Compound  Symmetry  System  Method  Remark  Height of the crossing point above the initial-state minimum in the configuration coordinate diagram, hole capture at q = +1 [eV]  Eb (Marcus), hole capture, q = +1 [eV]
monoclinic HfO2  P21/c  Al on Hf's site next to a vacancy of O, on the O site with 3 Hf neighbours at a mean 2.08 Å, net spin 1 μB at charge +2 and 0 μB at charge +1, in a metastable form at charge +1  DD-r2SCAN  the host also self-traps holes; from an extrapolated curve; such barriers missed their lab check, and real ones can be far lower  0.04  0.04